Simulation summary

Ca$_3$Mg$_2$ [P4/mbm] by GGA-PBE -> ρ 1.610 g cm⁻³, average nearest-neighbour interatomic distance 3.342 angstrom, lattice parameter a 8.986 angstrom, c 4.314 angstrom, average nearest-neighbor distance at the 9-coordinate Mg site 3.421 angstrom
LaAg [Pm$\bar{3}$m] by GGA-PBEsol -> ρ 7.739 g cm⁻³, average nearest-neighbour interatomic distance 3.252 angstrom, lattice parameter a 3.755 angstrom, average nearest-neighbor distance at the 8-coordinate Ag site 3.252 angstrom; vs lab value: a = 3.814 Å (CsCl type, polycrystal, 298 K, X-ray diffraction)
In$_3$CuS$_3$Te$_2$ [P$\bar{6}$2m] by GGA-PBE -> ρ 4.061 g cm⁻³, average nearest-neighbour interatomic distance 2.457 angstrom, lattice parameter a 9.355 angstrom, c 4.098 angstrom, average nearest-neighbor distance at the 2-coordinate In site 2.489 angstrom
BiGeSbTe4 [I-4m2] by LDA -> ρ 6.957 g cm⁻³, average nearest-neighbour interatomic distance 2.964 angstrom, lattice parameter a 6.040 angstrom, c 11.96 angstrom, average nearest-neighbor distance at the 6-coordinate Bi site 3.044 angstrom
tetragonal lead titanium oxide [P4mm] by GGA-PBEsol -> ρ 7.920 g cm⁻³, average nearest-neighbour interatomic distance 1.991 angstrom, lattice parameter a 3.861 angstrom, minimum pair distance r$_{min}$ around Pb sites 2.493 angstrom; vs lab value: density 7.999 g/cm³ (tetragonal, single crystal), a = 3.896, c = 4.136 Å (tetragonal perovskite type)
BAl$_3$Sb$_4$ [Amm2] by GGA-PBEsol -> ρ 4.561 g cm⁻³, average nearest-neighbour interatomic distance 2.483 angstrom, lattice parameter a 4.177 angstrom, cell length b 8.434 angstrom, c 11.96 angstrom, average nearest-neighbor distance at the 4-coordinate B site 2.402 angstrom
Cr4C3N [Pm-3m] by GGA-PBEsol (remark: not the ground state) -> ρ 6.462 g cm⁻³, average nearest-neighbour interatomic distance 2.024 angstrom, lattice parameter a 4.047 angstrom, average nearest-neighbor distance at the 6-coordinate Cr site 2.024 angstrom
W4SeTe7 [P3m1] by rev-vdW-DF2 -> ρ 9.522 g cm⁻³, average nearest-neighbour interatomic distance 2.707 angstrom, lattice parameter a 3.506 angstrom, c 27.98 angstrom, average nearest-neighbor distance at the 6-coordinate W site 2.714 angstrom
HfZrSi2S8 [I-4m2] by GGA-PBEsol -> ρ 3.909 g cm⁻³, average nearest-neighbour interatomic distance 2.206 angstrom, lattice parameter a 8.207 angstrom, c 7.345 angstrom, first-shell ⟨d⟩ at the S site 2.123 angstrom
LaPt$_2$GeGa [Pmm2] by GGA-PBEsol -> ρ 11.71 g cm⁻³, average nearest-neighbour interatomic distance 2.654 angstrom, lattice parameter a 4.333 angstrom, cell length b 4.343 angstrom, c 10.12 angstrom, first-shell ⟨d⟩ at the Ga site 2.527 angstrom
Au$_4$Co$_5$Sn$_3$ [P3m1] by GGA-PBEsol -> ρ 12.84 g cm⁻³, average nearest-neighbour interatomic distance 2.535 angstrom, lattice parameter a 4.286 angstrom, c 11.70 angstrom, average nearest-neighbor distance at the 14-coordinate Co site 2.943 angstrom
R-Nb2O5 [C2/m] by GGA-PBEsol -> ρ 4.561 g cm⁻³, average nearest-neighbour interatomic distance 1.842 angstrom, lattice parameter a 12.79 angstrom, cell length b 3.809 angstrom, c 3.972 angstrom, angle between the a and c axes of the conventional cell 90.74 °; vs lab value: Nb2O5 (phase not stated): density 4.47 g/cm³ (theoretical (fully dense))
HgCl [I4/mmm] by r2SCAN+D3(BJ) -> ρ 7.194 g cm⁻³, average nearest-neighbour interatomic distance 2.458 angstrom, lattice parameter a 4.442 angstrom, c 11.04 angstrom, first-shell ⟨d⟩ at the Cl site 2.458 angstrom; vs lab value: density 7.15 g/cm³ (298 K), a = 4.459, c = 11 Å (tetragonal)
LiAlPb$_2$O$_6$ [P4/mmm] by GGA-PBE -> ρ 6.210 g cm⁻³, average nearest-neighbour interatomic distance 2.267 angstrom, lattice parameter a 4.082 angstrom, c 8.736 angstrom, average nearest-neighbor distance at the 6-coordinate Pb site 2.167 angstrom
CuAsS$_2$ [P$\bar{4}$m2] by GGA-PBEsol -> ρ 4.469 g cm⁻³, average nearest-neighbour interatomic distance 2.345 angstrom, lattice parameter a 4.194 angstrom, c 4.279 angstrom, average nearest-neighbor distance at the 4-coordinate S site 2.355 angstrom
Cr3Te [Fm-3m] by LDA -> ρ 9.178 g cm⁻³, average nearest-neighbour interatomic distance 2.554 angstrom, lattice parameter a 5.899 angstrom, average nearest-neighbor distance at the 8-coordinate Cr site 2.554 angstrom
SnGeS2 [Pmc21] by rev-vdW-DF2 -> ρ 4.683 g cm⁻³, average nearest-neighbour interatomic distance 2.499 angstrom
MnNiInSn [F$\bar{4}$3m] by GGA-PBE -> ρ 7.892 g cm⁻³, average nearest-neighbour interatomic distance 2.873 angstrom, lattice parameter a 6.636 angstrom, average nearest-neighbor distance at the 8-coordinate In site 2.873 angstrom
KBiSn$_2$O$_6$ [Fm$\bar{3}$m] by r²SCAN -> ρ 7.303 g cm⁻³, average nearest-neighbour interatomic distance 2.189 angstrom, lattice parameter a 8.087 angstrom, average nearest-neighbor distance at the 6-coordinate Sn site 2.022 angstrom
CuNi4GaSe8 [F-43m], -0.75% biaxial strain in the (110) plane by GGA-PBEsol -> ρ 6.527 g cm⁻³, average nearest-neighbour interatomic distance 2.386 angstrom, min. Cu–1NN distance 2.375 angstrom, first-shell Cu bond distance (max.) 2.380 angstrom
YCd [Pm$\bar{3}$m] by GGA-PBEsol -> ρ 6.663 g cm⁻³, average nearest-neighbour interatomic distance 3.194 angstrom, lattice parameter a 3.688 angstrom, average nearest-neighbor distance at the 8-coordinate Cd site 3.194 angstrom; vs lab value: a = 3.719 Å (CsCl type, 298 K)
NaMgHBr2 [Pmmm] by GGA-PBEsol -> ρ 3.326 g cm⁻³, average nearest-neighbour interatomic distance 2.468 angstrom, lattice parameter a 3.710 angstrom, cell length b 3.763 angstrom, c 7.443 angstrom, average nearest-neighbor distance at the 2-coordinate Mg site 1.855 angstrom
ScInSi2O7 [C2/m] by GGA-PBEsol -> ρ 4.200 g cm⁻³, average nearest-neighbour interatomic distance 1.720 angstrom, lattice parameter a 10.24 angstrom, cell length b 8.578 angstrom, c 6.573 angstrom, angle between the a and c axes of the conventional cell 116.0 °
ordered Ga$_{0.5}$Al$_{0.5}$N [P3m1] by GGA-PBEsol -> ρ 4.743 g cm⁻³, average nearest-neighbour interatomic distance 1.910 angstrom, lattice parameter a 3.147 angstrom, c 15.28 angstrom, average nearest-neighbor distance at the 4-coordinate Ga site 1.938 angstrom
copper [Cmcm] by r²SCAN -> ρ 8.757 g cm⁻³, average nearest-neighbour interatomic distance 2.441 angstrom, lattice parameter a 2.441 angstrom, cell length b 7.952 angstrom, c 2.483 angstrom, minimum pair distance r$_{min}$ around Cu sites 2.441 angstrom; vs lab value: Cu (fcc, Fm-3m): density 8.9 g/cm³
ordered Mg$_{0.25}$Cd$_{0.25}$Zn$_{0.5}$Se [P3m1] by GGA-PBE -> ρ 4.659 g cm⁻³, average nearest-neighbour interatomic distance 2.527 angstrom, lattice parameter a 4.180 angstrom, c 13.74 angstrom, average nearest-neighbor distance at the 4-coordinate Se site 2.567 angstrom
B2 NiMn [Pm-3m] by GGA-PBE -> ρ 7.580 g cm⁻³, average nearest-neighbour interatomic distance 2.529 angstrom, lattice parameter a 2.920 angstrom, average nearest-neighbor distance at the 8-coordinate Mn site 2.529 angstrom; vs lab value: a = 2.97 Å (β, cubic, powder, precipitate isolated from aged Fe-Ni-Mn martensite, X-ray diffraction)
Ca$_4$HfO$_6$ [R$\bar{3}$c] by GGA-PBE -> ρ 4.672 g cm⁻³, average nearest-neighbour interatomic distance 2.190 angstrom, lattice parameter a 9.636 angstrom, c 11.53 angstrom, first-shell ⟨d⟩ at the Ca site 2.575 angstrom
Ga$_4$Te [P$\bar{4}$2$_1$c] by GGA-PBEsol -> ρ 6.430 g cm⁻³, average nearest-neighbour interatomic distance 2.706 angstrom, lattice parameter a 6.173 angstrom, c 5.510 angstrom, average nearest-neighbor distance at the 7-coordinate Ga site 2.889 angstrom
In$_3$As$_2$Sb [Cm], ordered Cm structure with 50% unlike-atom pairs by r²SCAN -> ρ 5.557 g cm⁻³, average nearest-neighbour interatomic distance 2.675 angstrom, lattice parameter a 22.98 angstrom, cell length b 4.433 angstrom, c 7.668 angstrom, angle between the a and c axes of the conventional cell 109.4 °
Mn$_2$CuAgIn$_8$ [P422] by GGA-PBE -> ρ 7.797 g cm⁻³, average nearest-neighbour interatomic distance 2.822 angstrom, lattice parameter a 6.681 angstrom, c 5.725 angstrom, average nearest-neighbor distance at the 10-coordinate Ag site 2.904 angstrom
PdPt$_3$Se$_3$Te [Pm] by GGA-PBEsol -> ρ 9.757 g cm⁻³, average nearest-neighbour interatomic distance 2.451 angstrom, lattice parameter a 6.523 angstrom, cell length b 3.724 angstrom, c 7.401 angstrom, angle between the a and c axes of the conventional cell 90.19 °